Calculated properties

The removal of one surface atom as Cu(g) on initially bare Cu(110), after adsorbing 5.6 Br per nm² (0.72 nm² cell) was studied in RPBE//r²SCAN+rVV10 (remark: not checked against measurements; an upper bound), where its removal energy of the most easily removed site found, with surface species providing any ligands equals 3.45 eV.